formula	symmetry	system	method	volume [A^3/atom]
Ca3Ga4Si2	C2/m	+2% uniaxial strain along [100]	r²SCAN	22.2
CaLaAuGa	No. 215	-	PBEsol	24.7